Calculated properties

formula, symmetry, system, theory, remark, result
Ga3Al3P2Sb4, "Cm, no. 8", -, HSE06 hybrid DFT, -, computed band-gap energy 0.72 eV
C7H4F2Se, "P21/m, no. 11", at 1 GPa, rVV10, doubtful: the cell isn't fully relaxed, effective mass of electrons 1.13 m₀
As2S2Se, R-3m, -, SCAN, doubtful: it includes the strain energy of another functional's geometry, ΔEf -0.09 eV atom⁻¹
NiPtBi3, "P21/m, no. 11", at 4 GPa, HSE06 hybrid DFT, -, computed band-gap energy 0.00 eV
silver hexafluorotantalate, "P42/mcm, no. 132", -, r2SCAN meta-GGA, -, ΔEf -2.97 eV atom⁻¹
Cs2YBiS4, "P2/m, no. 10", -, DFT (PBEsol), -, shear sound speed (polycrystalline) 2.241 km/s; θD from the mean sound velocity 241.8 K
Zr3NiO, "Cmcm, no. 63", +1.5% biaxial strain in the (010) plane, r2SCAN meta-GGA, "doubtful: the average over energy may be far from the value at the Fermi level itself, and can even change the other way", average DOS within approximately ±0.2 eV of the Fermi level 0.663 states/eV per atom
Pb3YTe4, "Cmmm, no. 65", -, HSEsol, -, average DOS within approximately ±0.2 eV of the Fermi level 0.430 states/eV per atom
GaAl2N2As, "P3m1, no. 156", +1.5% biaxial strain in the (10-10) plane, HSE12s, -, computed band-gap energy 0.00 eV
Y2AuMg, "Fm-3m, no. 225", on the lattice of Y2AuZn, r2SCAN meta-GGA, -, bulk modulus B 89 GPa
Pb5ZnSe6, C2/m, -, HSE06 hybrid DFT, -, computed band-gap energy 1.25 eV
C16H4Br4N4, "P-1, no. 2", -, r2SCAN+D4, -, computed band-gap energy 1.63 eV
Be2CuScTe4, "I-42m, no. 121", -, DFT (PBEsol), -, bulk modulus B 54 GPa
PdPtSe2O6, "P-1, no. 2", -1% uniaxial strain along [001], r2SCAN+rVV10, -, volume 14.9 Å³ per atom
Pt2Li3, I4/mmm, -, DFT (PBEsol), -, bulk modulus B 45 GPa
InAl3N3Sb, "Cm, no. 8", -, r2SCAN meta-GGA, -, bulk modulus B 54 GPa
R-phase NiTi, "P-3, no. 147", +3.38% shear strain between [0001] and [1-100], r2SCAN+rVV10, -, average DOS within approximately ±0.4 eV of the Fermi level 1.076 states/eV per atom
TaSn3Te8, "P-3m1, no. 164", -, HSE06+D3(BJ), -, computed band-gap energy 0.00 eV
RuTi2O6, "P312, no. 149", -1.5% biaxial strain in the (0001) plane, HSE06 hybrid DFT, -, largest atomic spin magnetic moment 1.424 Bohr magnetons
ordered PtIn0.75Ga0.25, "I4/mmm, no. 139", -, PET-OMAD-S (machine-learned potential), doubtful: this method may have relaxed the cell to another structure than the given one, bulk modulus B 153 GPa
Nb5CoZn4, "P4/mmm, no. 123", on the lattice of Hf5CoZn4, HSE06 hybrid DFT, -, magnetic moment 0.26 μ_B/atom
MgCdSn2O6, "R3, no. 146", -, HSE06+BSE, -, index of refraction n at a wavelength of 589 nm accounting for electron-hole attraction 2.061
HfZrTi2O8, Cm, "-2.4% biaxial strain in the (001) plane, other dimensions held", DFT (PBEsol), -, effective mass of electrons 0.90 m₀
Pd, Fm-3m, +1.5% biaxial strain in the (111) plane, r2SCAN meta-GGA, -, average DOS within approximately ±0.2 eV of the Fermi level 2.159 states/eV per atom; ⟨vF⟩ 2.907 10⁵ m/s; elastic strain energy 4.813 meV atom⁻¹; ⟨σ∥⟩ (tension positive) 3.445 GPa
WMo2CrC4, "Cm, no. 8", -, r2SCAN meta-GGA, -, ρ_calc 9.951 g/cm3; mean nearest-neighbour (NN) spacing 2.134 Å; unit cell dimension a 11.48 Å; cell length b 5.554 Å; unit-cell parameter c 5.757 Å; conventional-cell β 120.1 deg
C5FeO5, "C2/c, no. 15", -, rVV10, doubtful, harmonic mean of the directional hole effective masses 5.864 m₀
HfIr7, "Fm-3m, no. 225", -, PET-OMat-S (machine-learned potential), -, G_VRH 184.9 GPa; polycrystalline Young's modulus (Hill) 459.8 GPa; stiffness matrix element C11 479.8 GPa; stiffness matrix element C12 207.9 GPa; stiffness matrix element C44 227.2 GPa; Voigt-Reuss-Hill Poisson ratio ν_VRH 0.243
PbNb6S16, Amm2, -, r2SCAN meta-GGA, -, ρ_calc 3.999 g/cm3; mean nearest-neighbour (NN) spacing 2.379 Å; unit cell dimension a 4.731 Å; cell length b 12.81 Å; unit-cell parameter c 17.50 Å; d_avg (S site to first-shell neighbours) 2.460 Å
Ga3N2P, "R32, no. 155", -, r2SCAN+rVV10, -, harmonic mean of the directional hole effective masses 2.078 m₀
Ni4Au2Ag3, "C2/m, no. 12", -, r2SCAN meta-GGA, -, average DOS within approximately ±0.2 eV of the Fermi level 0.887 states/eV per atom; spin polarization around the Fermi energy -62.80 %; largest atomic spin magnetic moment 0.620 Bohr magnetons
LaLi5, "F-43m, no. 216", -, r2SCAN meta-GGA, -, volume 23.6 Å³ per atom
PtCoAl, "C2/m, no. 12", -, DFT-LDA, -, average DOS within approximately ±0.2 eV of the Fermi level 1.024 states/eV per atom; spin polarization around the Fermi energy -60.22 %; largest atomic spin magnetic moment 1.236 Bohr magnetons